Calculated properties

In6P3As2Sb (space group P1), Te substituting for As, 1 in 6 | WC (remark: doubtful: it includes the strain energy of another functional's geometry) | ΔE_sub: 0.40 eV
GaAlPt₅Y (space group Fmm2) | r²SCAN | ρ: 15.16 g/cm^3 | mean nearest-neighbour (NN) spacing: 2.663 Å | mean separation ⟨d⟩ between aluminum and its 12 closest neighbors: 2.708 Å | mean separation ⟨d⟩ between gallium and its 12 closest neighbors: 2.708 Å
Cs2TlH3F6 (space group C2/m) | HSE (remark: doubtful: it includes the strain energy of another functional's geometry) | ΔE_f: -2.16 eV atom⁻¹
AuAgBiSe3 (space group P21/m) | r²SCAN | a-axis length: 8.208 Å | length of lattice vector b: 4.130 Å | unit-cell edge length c: 9.189 Å
TiSb₂P₂ (space group Amm2) | HSE | average volume per atom: 21.1 A^3/atom
Sr₃SeF₃ (space group R3̄) | DD-RSH-CAM | computed largest gap near E_F: 2.495 eV | computed energy gap between occupied and unoccupied states: 1.989 eV
USeTe (110) (space group Pnma), 5.5 Å thin film | PET-OMat-S (machine-learned potential) | surface formation energy: 0.45 J m-2
TeSe₂ (space group C2), Al_{Te}, substituted fraction x = 1/8 | r²SCAN+D3(BJ) | computed largest gap near E_F: 0.523 eV | computed energy gap between occupied and unoccupied states: 0.000 eV
Ga₃AuRh (space group C2/m) | GGA-PBEsol | average volume per atom: 16.5 A^3/atom
GaAlBi2 (space group R3m), Sb substituting for Bi (next to 3 Al and 1 Ga), 1 in 14 | MS-PBEl (remark: doubtful: the k-mesh, or the interpolation on it, may be too coarse) | average DOS within approximately ±0.4 eV of the Fermi level: 0.087 states/eV per atom
Co₆TaTi₅, slab cut parallel to the (010) plane, film thickness ~12 Å, {110}-oriented with respect to the parent cubic axes | BLYP | average DOS within approximately ±0.2 eV of the Fermi level: 1.013 states/eV per atom | spin polarization near the Fermi level: 13.39 % | largest local magnetic moment (spin contribution): 0.616 Bohr magnetons
Pd₄RhFe₄ (space group I4/mmm) | GGA-PBEsol | wavenumber of the lowest-lying optical phonon at the Brillouin zone centre (negative if imaginary): -65.69 cm⁻¹
TaSn2 (space group P3112) | r²SCAN | average DOS within approximately ±0.4 eV of the Fermi level: 0.401 states/eV per atom
Ca2CdAsSb (space group Cmc21), (100) surface, 8.8 Å film | GGA-PBEsol | computed energy gap: 0.57 eV
Zr₂LaKO₆ (space group C2/m) | GGA-PBEsol | G_VRH: 33.85 GPa | E_Hill: 89.25 GPa | ν_H: 0.318 | longitudinal sound velocity v_l (polycrystalline): 5.596 km s⁻¹ | transverse acoustic velocity v_T in polycrystalline form: 2.889 km s⁻¹ | Debye temperature derived from elastic moduli: 362.9 K
W₂S₃Te, Bi_{W} (next to 5 S and 1 Te) in a sheet, substituted fraction x = 1/12 | LDA (remark: doubtful) | cell spin magnetic moment: 0.380 Bohr magnetons | largest local magnetic moment (spin contribution): 0.068 Bohr magnetons
GaZn₂Ti₃ (100) (space group Cmmm), 7.9 Å thin film | GGA-PBEsol | workfunction: 4.09 eV
La₂AsSe (space group I4₁/amd), Sb_{As}, substituted fraction x = 1/8 | HSE | average DOS within approximately ±0.4 eV of the Fermi level: 0.328 states/eV per atom
CaPb2O2Cl2 (space group C2/m) | rVV10 | electron effective mass: 0.49 m0
AlGa₂Zr₆, slab cut parallel to the (101̄0) plane, thickness t ≈ 13 Å (ordered-cell indices), Zn substitution at the outermost Ga sites | GGA-PBEsol | mean nearest-neighbour (NN) spacing: 2.787 Å | out-of-plane distance between the outermost atoms: 11.13 Å | minimum distance d_min from a substitution site to any atom in the rest of the slab: 2.720 Å
Pt₄TiS₃Se₇ (space group P3m1) | r²SCAN+D3(BJ) (remark: doubtful: the average over energy may be far from the value at the Fermi level itself, and can even change the other way) | average DOS within approximately ±0.4 eV of the Fermi level: 0.195 states/eV per atom
LaPt2Zn2 (space group I4/mmm) | vdW-DF3-opt1 | average DOS within approximately ±0.4 eV of the Fermi level: 0.454 states/eV per atom
Sn₂GeSiO₈ (space group Imm2) | r²SCAN | reciprocal of the direction-averaged inverse hole effective mass: 1.399 m0
WSi4C5 (space group P3m1), Ge substituting for Si (site 2 of 4), 1 in 16 | r²SCAN | ΔE_sub: 1.42 eV